First-principles data

| Formula | System | Method | Remark | Result |
|---|---|---|---|---|
| non-crystalline Al2O3 carrying 7.2 OH per nm² of surface | F atom (bonded to Al of the surface) of reacted XeF2 (split into Xe (with no bond to the surface) and 2 × F (on Al)), coverage 0.90 per nm² | HSE06 ΔSCF on r2SCAN+rVV10 geometries | not checked against measurements; one small patch, and a learned potential made the glass; the surface is metastable, as it has a lower form; other products may be lower | F 1s binding energy minus that of F bonded to Xe in gaseous XeF2 -1.43 eV |
| hydroxylated monoclinic HfO2(-111) surface (2.3 terminal OH/nm², 2.3 bridging OH/nm²) | F atom (in C2F3O2; bonded to C; one of 3 alike) of reacted CF3COOH (split into C2F3O2 (on Hf) and H (on O)), coverage 0.76 per nm² | PBEsol ΔSCF on r2SCAN+rVV10 geometries | not checked against measurements; other products may be lower | F 1s binding energy minus that of F bonded to C in gaseous CF3COOH -1.07 eV |
| a-SiO2 (4.1 Si-CH3/nm²) | F atom (in C5H2F6O2; bonded to C; one of 6 alike) of reacted hexafluoroacetylacetone (enol) (turned into C6H5F6O2 (with CH3 from the slab, on Si)), coverage 0.69 per nm² | PBEsol ΔSCF on r2SCAN+rVV10 geometries | not checked against measurements; one small patch, and a learned potential made the glass; other products may be lower | shift in fluorine 1s binding energy from that of fluorine bonded to carbon in Hhfac vapor at 1.34 Å from the neighboring heavy atom -1.42 eV |
| Cl-terminated Si(100)-(2×1) (one Cl per dimer atom) | F atom (bonded to Si of the surface; F-surface Si 1.60 Å) of reacted F2 (split into 2 × F (on Si)), coverage 0.85 per nm² | PBEsol ΔSCF on r2SCAN+rVV10 geometries | not checked against measurements; other products may be lower | chemical shift ΔEb of the fluorine 1s binding energy relative to fluorine bonded to fluorine in F2 vapour -5.87 eV |
| clean (110) surface of molybdenum | F atom (bonded to Hf) of intact adsorbed HfF4, coverage 0.89 per nm² | r2SCAN ΔSCF on r2SCAN+rVV10 geometries | not checked against measurements | BE(F 1s) + Φ(adsorbate-free surface) − BE(F 1s, F bonded to Hf in HfF4 gas) -3.33 eV; F 1s binding-energy shift excluding final-state relaxation, relative to F bound to Hf in gaseous HfF4 and aligned to the vacuum level by adding the adsorbate-free work function -0.91 eV; final-state term of ΔBE(F 1s) vs. F bonded to Hf in gas-phase HfF4, after adding the work function Φ of the adsorbate-free surface -2.42 eV |
| NH2/NH-terminated β-Si3N4(0001) with 6.0 NH2 nm⁻² and 6.0 NH nm⁻² | F atom (bonded to N of the surface) of reacted F2 (split into FH2N (with NH2 from the slab, with no bond to the surface) and F (on Si)), coverage 0.67 per nm² | PBEsol ΔSCF on r2SCAN+rVV10 geometries | not checked against measurements; other products may be lower; less sure, as electrons probably drifted into a level that the hole pulls down | chemical shift ΔEb of the fluorine 1s binding energy relative to fluorine bonded to fluorine in F2 vapour -6.40 eV |